Simulation summary

formula & space group & case & theory & result & experimental value \\
\hline
BaFe$_{2}$O$_{3}$(OH)$_{2}$·9H$_{2}$O & P$\bar{1}$, no. 2 & - & r2SCAN+rVV10 & net spin moment 0.00 μB per atom & - \\
Sc2Br3 & C2/m & - & r2SCAN & cell volume per atom 29.6 Å³ per atom & - \\
Fe$_{5}$S$_{8}$ & P4$_{3}$32, no. 212 & - & r2SCAN+rVV10 & cell volume per atom 17.9 Å³ per atom & - \\
Hf$_{5}$Nb$_{3}$ & Pmmn, no. 59 & - & r2SCAN & formation energy from the elements 0.02 eV atom⁻¹ & - \\
RuSTe & R$\bar{3}$, no. 148 & - & r2SCAN+rVV10 & cell volume per atom 18.5 Å³ per atom & - \\
Mg$_{3}$Se$_{5}$Ti & P2/c, no. 13 & - & r2SCAN+rVV10 & crystal density 4.46 g/cm3; energy above the lowest-energy combination of other phases 28 meV per atom; atomization energy per atom 4.04 eV atom⁻¹ & - \\
N$_{2}$Zn$_{3}$ & Pmma, no. 51 & no spin & r2SCAN & crystal density 6.40 g/cm3; atomization energy per atom 2.78 eV atom⁻¹; Fermi-level density of states 0.006 per eV per atom & N2Zn3 (cubic, Ia-3): density 6.22 g/cm³ (298 K) \\
O$_{4}$RuW & P2/c, no. 13 & - & r2SCAN+rVV10 & formation energy from the elements -1.74 eV atom⁻¹ & - \\
NaCl-type MgTe & - & no spin & r2SCAN & formation energy from the elements -0.99 eV atom⁻¹ & MgTe (wurtzite (B4), P63mc): formation enthalpy -208 kJ/mol (298 K) \\
YAl4N5 & Pca21 & - & r2SCAN & cell volume per atom 11.4 Å³ per atom & - \\
RhV$_{4}$(42$\bar{1}$) surface & C2/m, no. 12 & - & r2SCAN & surface energy 2.99 J m-2 & - \\
MoSi2O7 & I212121 & - & r2SCAN+rVV10 & cell volume per atom 13.8 Å³ per atom & - \\